Computed values

Within r2SCAN, orthorhombic Ni4SrBa3O8 in Imm2 (uniaxial strain ε = +0.5% along [001]) (remark: doubtful) is found to have a conduction-band effective mass of 5.11 m₀. Within PBEsol, orthorhombic Cd4OS3 in Pmn2_1 (uniaxial strain ε = -3% along [100]) is found to have a conduction-band effective mass of 0.09 m₀. triclinic ZnCd2SnSe4 in P1 was studied in PBEsol, where its conduction-band effective mass equals 0.42 m₀. Within r2SCAN, orthorhombic Cu2MgSiSe4 in Pmn2_1 (uniaxial strain ε = -0.5% along [010]) is found to have a conduction-band effective mass of 0.17 m₀. trigonal Ga3Ca3Si2SbO14 in P321 (-1.5% biaxial strain parallel to (0001)) was studied in HSE06, where its conduction-band effective mass equals 0.45 m₀. Within HSE06+D3(BJ), triclinic C10H14N4O3 in P-1 is found to have a conduction-band effective mass of 1.51 m₀. Within rVV10, triclinic C24H20ClNO2Te2 in P-1 (remark: doubtful) is found to have a conduction-band effective mass of 7.93 m₀. Within HLE16, triclinic C4H5N3Se5 in P-1 (remark: doubtful) is found to have a conduction-band effective mass of 2.77 m₀. Within mBJ, rhombohedral Hg2CdMgSe4 in R3m is found to have a conduction-band effective mass of 0.11 m₀. monoclinic Ge7Si5 in Pm was studied in LDA (remark: doubtful), where its conduction-band effective mass equals 0.26 m₀. tetragonal AlNa2H5 in P4/mmm was studied in AM05, where its conduction-band effective mass equals 0.43 m₀. monoclinic AuBr3 in P2_1/c (at the lattice parameters of AuCl3) was studied in rev-vdW-DF2 (remark: doubtful: the gap is so narrow that the bands may be inverted), where its conduction-band effective mass equals 0.65 m₀. Within HSE06, orthorhombic Zn2PbO3 in Immm is found to have a conduction-band effective mass of 0.81 m₀. Within PBEsol, rhombohedral Al3B4N7 in R3m (uniaxial strain ε = -0.5% along [11-20]) (remark: doubtful) is found to have a conduction-band effective mass of 0.42 m₀. Within HSE06, orthorhombic Sr3As2 in Immm is found to have a conduction-band effective mass of 0.19 m₀. Within PBEsol, trigonal Ta3NaRb2O9 in P-3m1 (at the lattice parameters of K2NaTa3O9) is found to have a conduction-band effective mass of 0.38 m₀. Within HLE17, orthorhombic Al5Sb3Se3 in Pmm2 (uniaxial strain ε = +2.4% along [010]) is found to have a conduction-band effective mass of 0.22 m₀. Within PBEsol, tetragonal LiNa2AsSe4 in I-4 is found to have a conduction-band effective mass of 1.04 m₀. Within vdW-DF-cx, monoclinic SnF4 in C2/c is found to have a conduction-band effective mass of 0.43 m₀. Within HSE06, tetragonal InCs2Cl5 in P4/mmm (uniaxial strain ε = +1% along [100]) is found to have a conduction-band effective mass of 0.63 m₀. monoclinic SnZnGeO5 in C2/c was studied in vdW-DF-cx, where its conduction-band effective mass equals 0.26 m₀. Within LDA, trigonal Ga2In4Se5S in P3m1 is found to have a conduction-band effective mass of 0.09 m₀. Within r2SCAN, NaAgMnTe2 in Cm is found to have a conduction-band effective mass of 1.14 m₀. rhombohedral AgCN in R3m (+0.5% biaxial strain parallel to (11-20)) was studied in mTASK, where its conduction-band effective mass equals 0.72 m₀.